Calculated properties

When the etch step CH3Cl(g) → CH3 (on 1 Al) + Cl (on 1 Al and 2 Ni) (CH3Cl breaking its C-Cl bond) on bare NiAl(110) (0.92 nm² cell) is calculated with r2SCAN+rVV10, the Bader atomic charge of the reacting carbon atom in the transition-state structure is -0.04 e and the Bader atomic charge of the reacting chlorine atom in the transition-state structure is -0.62 e.
When Ga on Si's site next to In on Si's site in diamond cubic Si (space group Fd-3m) (net spin 0 μB at charge 0 and 1 μB at charge -1) is calculated with HISS (remark: this method missed its lab check), the (0/1-) CTL above the VBM is 0.80 eV and the (0/1-) CTL below the CBM is 0.62 eV.
We ran hybrid DFT (HSE06) on an interstitial Rh atom (Rh_i) in alpha-Al2O3 (space group R-3c, #167) (charge 0, spin 1/2, about C1 symmetry, nucleus: O with 3 Al at 1.82 to 1.93 Å and 1 Rh at 2.03 Å, 2.03 Å from the atom with the most spin) and found that its p-projected spin magnetization within the atom's PAW sphere is 0.039 electrons.
When the reaction N-WF3(NH2)2* + NH3 → N-WF2(NH2)3* + HF (co-reactant's ligand exchange; following N-H* + WF6 → N-WF5* + HF and then N-WF5* + NH3 → N-WF4(NH2)* + HF and then N-WF4(NH2)* + NH3 → N-WF3(NH2)2* + HF; the grafted W is bonded to one N of the surface; one surface proton has also moved) on (0001) face of β-Si3N4 bearing 6.0 NH2 and 6.0 NH per 100 Å² (A_cell = 1.50 nm²) is calculated with r2SCAN+rVV10 (remark: not checked against measurements), the E_rxn (non-interacting reactants to non-interacting products) is 1.31 eV, the E(separated products) − E(separated reactants) at the best site found is 1.09 eV, the relative energy of the adsorbed product state before desorption (separated reactants = 0) is -0.10 eV and the ΔE for desorption of the volatile product is 1.40 eV.
We ran DFT (r2SCAN) on a Ga atom (bonded to 4 O at 1.80 to 1.93 Å) in a-Ga-Zn-O (cation ratio Ga:Zn = 1:5) (undefected host, quenched structure no. 7) (remark: such values missed their lab check; a learned potential made the glass) and found that its ⁷¹Ga quadrupole coupling C_Q (eQV_zz/h) is 34.3 MHz and its asymmetry ηQ of the quadrupole coupling tensor is 0.47.
When the reaction Zn(dmae)* + F* → Zn vacancy + ZnF(dmae)(g) (dmae = 2-dimethylaminoethoxide) at a top Zn atom (originally bonded to 5 F) on (110) ZnF2 surface (1.65 nm² slab cell) is calculated with HSE06-D3(BJ)//r2SCAN+rVV10 (remark: not checked against measurements), the E_des(etch product) is 4.37 eV.
When a defect pair of N replacing O and N replacing O (N_O–N_O) in ZnGaInO4 (space group P2/m, #10) (Ga and Zn ordered in rows, charge -1, spin 1/2, on the O site with 2 Ga and 2 Zn at a mean 2.03 Å and the O site with 2 Ga and 2 Zn at a mean 2.03 Å, about C1 symmetry, nucleus: O with 1 Ga at 1.84 Å and 2 Zn at 1.92 to 2.02 Å, 2.83 Å from the atom with the most spin) is calculated with DD-PBE0 on HSE06 geometries (remark: the sign means little, as η is near 1), the e²qQ/h for ¹⁷O is 3.77 MHz.
When the recoil ejection of GaCl from the surface of initially adsorbate-free GaAs(110) slab with Cl added at an areal density of 3.0 nm⁻² (outward kick normal to the surface on all of GaCl including shared ligands, 3 Ga-As and 1 Cl-Ga bonds to the surface, Ga 1.91 Å below the highest atom, A = 1.35 nm², T = 0 K) is calculated with DFT (r2SCAN) (remark: not checked against measurements), the neutral GaCl removal energy at frozen geometry is 4.88 eV.
When a defect pair of N replacing O and Mg replacing Sc (N_O–Mg_Sc) in cubic Sc2O3 (space group Ia-3, #206) (global-minimum configuration found for each charge state) is calculated with DFT (r2SCAN) (remark: the supercell may bias an open shell's anisotropy; not checked against measurements), the (dE_f/dε_∥)_min over orientations, (001) biaxial strain, tension positive, q = +1, EF = E_VBM is -60 meV/%, the (dE_f/dε_∥)_max over orientations, (001) biaxial strain, tension positive, q = +1, EF = E_VBM is 61 meV/%, the rate of change of the formation energy with uniaxial-stress tensile strain along [110], q = +1, Fermi energy at the valence band edge, lowest value over orientations is -33 meV/% and the max. dE_f/dε over orientations (uniaxial stress ∥ [110], tensile ε > 0, q = +1, EF = E_VBM) is 79 meV/%.
When an ordered monolayer of the phosphonic acid C6H7O3P (R-PO(OH)2 → RPO3H* + ½ H2, R = phenyl) on bare tetragonal W2N(001), of the β-Mo2N type (2-molecule cell, 3.64 molecules/nm²) is calculated with rev-vdW-DF2 (remark: not checked against measurements), the bare-surface work function Φ0 is 4.23 eV.
When a defect pair of Si replacing Ga and Mn replacing Ga (Si_Ga–Mn_Ga) in α-GaN (charge 0, spin 5/2, about Cs symmetry, nucleus: Mn with 4 N at 2.07 to 2.13 Å, part of the defect and with the most spin) is calculated with hybrid DFT (HSE06), the N↑ − N↓ in the atom's Voronoi cell is 4.574 electrons, the integrated s spin density inside the atomic PAW sphere is 0.028 electrons, the p-projected spin magnetization within the atom's PAW sphere is 0.070 electrons and the d-orbital spin population in the atom's PAW sphere is 4.310 electrons.
When a surface Mo atom (bonded to 10 Mo, and to N of the adsorbate; 0.2 Å above the adsorbate-free surface's top heavy atom; one of 3 alike) beside intact adsorbed W(NtBu)2(NMe2)2 on clean Mo(110) (areal coverage of 0.65 per square nanometer) is calculated with PBEsol ΔSCF on r2SCAN+rVV10 geometries (remark: its lab check passed, but had no case like this; partly dissociated, with a bond stretched by over 18%; at best metastable, as a reacted form is lower), the BE(Mo 3d5/2) relative to the Fermi edge with single-line experimental calibration is 227.85 eV and the XPS chemical shift of Mo 3d5/2 from the substrate component is -0.05 eV.